crystal  space group  system  theory  remark  result
SnGeSi2O8  P1  -  DFT-r2SCAN  doubtful  orientationally averaged effective hole mass (harmonic average) 1.984 m0
alpha-MgH2  -  (001) surface, 9.0-Å-thick slab  DFT-PBE  -  calculated min. direct gap 4.070 eV
VTi5C6  C2/m  -  DFT-PBEsol  -  mean atomic volume 9.7 A^3/atom
Fe2MoB4  Immm  (001) surface, 18.8-Å-thick slab  DFT (LDA)  -  N(E) within ~0.2 eV of E_F 0.569 states/eV per atom; spin polarization near the Fermi level -51.80 %; largest local magnetic moment (spin contribution) 1.550 μB